Calculated properties

| compound | symmetry | system | theory | maximum displacement of a host atom from its unrelaxed position [Å] |
|---|---|---|---|---|
| Br4Cl2NiRb2 | I4/mmm, no. 139 | Rb_i^{0}, simulation box of 36 atoms | r2SCAN | 1.252 |